DFT results

Within r²SCAN on r²SCAN+rVV10 geometries, free-standing wz-AlN(112̄0) (bulk space group P6_3mc, thickness of 10 cation layers) (with 3 H2O taken up on each face per 27 Å² cell) (remark: not checked against measurements) is found to have a total energy minus the energies of bulk wurtzite (B4, P63mc) and isolated H₂O at 0 K of -408.2 meV per cation.
free-standing wz-GaN(112̄0) (bulk space group P6_3mc, thickness of 10 cation layers) (with 1 H2O taken up on each face per 29 Å² cell) was studied in LDA on r²SCAN+rVV10 geometries (remark: not checked against measurements), where its total energy minus the energies of bulk wurtzite (B4, P63mc) and isolated H₂O at 0 K equals 129.1 meV per cation.
free-standing wz-ZnO(112̄0) (bulk space group P6_3mc, thickness of 10 cation layers) (with 4 H2O taken up on each face per 29 Å² cell) was studied in PBEsol on r²SCAN+rVV10 geometries (remark: not checked against measurements), where its total energy minus the energies of bulk wurtzite (B4, P63mc) and isolated H₂O at 0 K equals -169.6 meV per cation.